The (11-20) surface plane of YPtP (space group P-6m2) (film thickness 8.2 Å) was studied in WC, where its electron work function equals 3.97 eV.
The (100) surface plane of BaZn2Al5 (space group Immm) (film thickness 4.2 Å) was studied in GAM, where its electron work function equals 3.73 eV.
The (11-20) surface plane of Co3Ag2Cu2 (space group R3m) (film thickness 6.5 Å) was studied in DFT-PBEsol, where its electron work function equals 4.40 eV.
Within hybrid DFT (HSE06), the (100) surface of ScNiAlN (space group P4/nmm) (6.6 Å film) is found to have an electron work function of 3.65 eV.
Within DFT (r2SCAN), the (010) surface plane of Ti4In (space group Immm) (film thickness 5.8 Å) is found to have an electron work function of 3.75 eV.
The (010) surface plane of Zr2TiC2 (space group C2/m) (film thickness 7.0 Å) was studied in HSE12s, where its electron work function equals 3.66 eV.
The (100) surface of La5Se4S (space group I4/mmm) (8.5 Å film) was studied in DFT-PBEsol, where its electron work function equals 2.49 eV.
Within DFT-PBEsol, S replacing Se (next to 2 Sn and 1 V) in a sheet of VSnSe4 (12.5% S doping) is found to have an electron work function of 5.45 eV.
The (0001) surface plane of RuRh3 (space group P63/mmc) (film thickness 8.6 Å) was studied in DFT-PBEsol, where its electron work function equals 5.33 eV.
Within rev-vdW-DF2, the (101) surface of PdSn4 (space group P4/nbm) (8.5 Å film) is found to have an electron work function of 4.26 eV.
Within DFT (r2SCAN), the (100) surface plane of HfTaGe (space group P4/nmm) (film thickness 9.5 Å) is found to have an electron work function of 4.25 eV.
Within DFT (LDA), a (110) surface slab of TiAu2Al (approximately 9 Å thick, with Tl on the outermost Al sites) is found to have an electron work function of 4.60 eV.